DFT results

compound	space group	system	functional	remark	result
Ti2MoGe6	C222	on the lattice of V2MoGe6	r²SCAN+D3(BJ)	-	average DOS within approximately ±0.2 eV of the Fermi level 0.284 states/eV per atom
B1 TaC	-	-1.2% biaxial strain in the (111) plane	AM05	-	average DOS within approximately ±0.2 eV of the Fermi level 0.304 states/eV per atom; Fermi velocity averaged over the Fermi surface 9.754 10⁵ m/s
Pt2HgSn4	R-3m	-	HSE06	-	average DOS within approximately ±0.2 eV of the Fermi level 0.295 states/eV per atom
B11 TiAg	-	+1.6% uniaxial strain along [110]	r2SCAN	-	average DOS within approximately ±0.2 eV of the Fermi level 0.392 states/eV per atom; strain energy 1.007 meV per atom; σ (uniaxial, tension positive) 1.149 GPa
HoAs2O4Cl	P4/mmm	-	PBEsol	-	average DOS within approximately ±0.2 eV of the Fermi level 0.706 states/eV per atom; degree of spin polarisation around EF -98.38 %; highest spin magnetic moment among all atomic sites 3.849 μ_B
CrPd5Cu2	I4/mmm	on the lattice of CrNi5Cu2	r2SCAN	-	average DOS within approximately ±0.2 eV of the Fermi level 0.571 states/eV per atom; degree of spin polarisation around EF 25.99 %; arithmetic mean of the Voigt and Reuss shear moduli 155.3 GPa; modulus of elasticity (Hill average) 424.5 GPa; elastic constant C11 664.6 GPa; elastic constant C12 495.3 GPa
CaPdSn2	Cmcm	-	r²SCAN-L	-	average DOS within approximately ±0.2 eV of the Fermi level 0.353 states/eV per atom
ZrNi4Sb	F-43m	+2.4% biaxial strain in the (001) plane	PBEsol	-	average DOS within approximately ±0.2 eV of the Fermi level 0.667 states/eV per atom; degree of spin polarisation around EF -32.14 %; highest spin magnetic moment among all atomic sites 0.250 μ_B; strain energy 8.371 meV per atom; mean in-plane stress (negative in compression) 4.094 GPa
RhSbTe	Pmn21	-	AM05	-	average DOS within approximately ±0.2 eV of the Fermi level 0.177 states/eV per atom
Co3Pt2PdNi2	Pmmm	+1.2% uniaxial strain along [001]	rSCAN	-	average DOS within approximately ±0.2 eV of the Fermi level 0.816 states/eV per atom; degree of spin polarisation around EF -63.64 %; highest spin magnetic moment among all atomic sites 2.134 μ_B
In4SrAs2	R-3m	on the lattice of Li4SrAs2	mBEEF	-	average DOS within approximately ±0.2 eV of the Fermi level 0.582 states/eV per atom
Ga5As4Sb	R-3m	-	PBEsol	doubtful	average DOS within approximately ±0.2 eV of the Fermi level 0.503 states/eV per atom
Ru3RhAl4	Cmmm	-	WC	-	average DOS within approximately ±0.2 eV of the Fermi level 0.635 states/eV per atom
CaRuC	P4/nmm	at 4.5 GPa	v2-sregTM	-	average DOS within approximately ±0.2 eV of the Fermi level 0.503 states/eV per atom
NbGaO2	R-3m	-	r²SCAN+rVV10	-	average DOS within approximately ±0.2 eV of the Fermi level 0.357 states/eV per atom; Fermi velocity averaged over the Fermi surface 5.610 10⁵ m/s
Pt5Pd2Zn	I4/mmm	-	optPBE-vdW	-	average DOS within approximately ±0.2 eV of the Fermi level 1.004 states/eV per atom
CrReO6	P4/mmm	on the lattice of CrMoO6	PBEsol	-	average DOS within approximately ±0.2 eV of the Fermi level 0.295 states/eV per atom
Ta4Pd3Pt	Fmm2	-	AM05	-	average DOS within approximately ±0.2 eV of the Fermi level 0.951 states/eV per atom
Sb2O2Se	Immm	at 0.5 GPa	PBEsol	-	average DOS within approximately ±0.2 eV of the Fermi level 0.082 states/eV per atom
RhNi3Cu3Al	R3m	-	rev-vdW-DF2	-	average DOS within approximately ±0.2 eV of the Fermi level 0.795 states/eV per atom
Ge3S4Te2	P-3m1	-	r²SCAN+rVV10	-	average DOS within approximately ±0.2 eV of the Fermi level 0.495 states/eV per atom
ZnSe	Fm-3m	at 2 GPa	AM05	-	average DOS within approximately ±0.2 eV of the Fermi level 0.350 states/eV per atom; Fermi velocity averaged over the Fermi surface 4.881 10⁵ m/s
Pt4NiCu5	P4/mmm	+2% biaxial strain in the (001) plane, other dimensions held	PBEsol	doubtful	average DOS within approximately ±0.2 eV of the Fermi level 1.085 states/eV per atom; degree of spin polarisation around EF -20.74 %; highest spin magnetic moment among all atomic sites 0.309 μ_B
MgLa2NiIn	P4/mmm	+3% shear strain between [110] and [001]	LDA	-	average DOS within approximately ±0.2 eV of the Fermi level 0.812 states/eV per atom
FeNi2S4	C2/m	-	HSE06	doubtful	average DOS within approximately ±0.2 eV of the Fermi level 0.210 states/eV per atom; degree of spin polarisation around EF 85.66 %; highest spin magnetic moment among all atomic sites 1.191 μ_B
Co2C	Pnnm	-	r²SCAN-L	doubtful: the average over energy may be far from the value at the Fermi level itself, and can even change the other way	average DOS within approximately ±0.2 eV of the Fermi level 0.947 states/eV per atom
TaW2Se4Te2	P3m1	-	LDA	-	average DOS within approximately ±0.2 eV of the Fermi level 0.523 states/eV per atom
Al4GaN4As	I-4m2	-1.5% uniaxial strain along [001]	MVS	-	average DOS within approximately ±0.2 eV of the Fermi level 0.088 states/eV per atom
CaLaAg	I4mm	-	rMS-RPBEl	-	average DOS within approximately ±0.2 eV of the Fermi level 1.274 states/eV per atom; Fermi velocity averaged over the Fermi surface 2.738 10⁵ m/s
CaLaSe2	P4/mmm	-1.5% biaxial strain in the (001) plane	r²SCAN+SOC	-	average DOS within approximately ±0.2 eV of the Fermi level 0.332 states/eV per atom; Fermi velocity averaged over the Fermi surface 7.258 10⁵ m/s; strain energy 6.742 meV per atom; mean in-plane stress (negative in compression) -2.727 GPa
C40 TiSi2	P6222	-2% biaxial strain in the (10-10) plane	r2SCAN	-	average DOS within approximately ±0.2 eV of the Fermi level 0.363 states/eV per atom; strain energy 14.90 meV per atom; mean in-plane stress (negative in compression) -8.899 GPa
ScCo2Ga2	I4/mmm	-	r2SCAN	-	average DOS within approximately ±0.2 eV of the Fermi level 0.579 states/eV per atom